Compound, Symmetry, System, Theory, Ionisation energy [eV]
monoclinic CaPb2O2Cl2, C2/m, "two-dimensional (2D) nanosheet, 1L", rVV10, 6.20